Simulation summary

At the r2SCAN+D3(BJ) level, LaRu2Si2N (space group I4/mmm) shows a calculated band gap of 0.00 eV. According to DFT (LDA), In5PAs2Sb2 (space group C2/m) (+2.25% [001]/[010] shear strain) has a calculated band gap of 0.00 eV.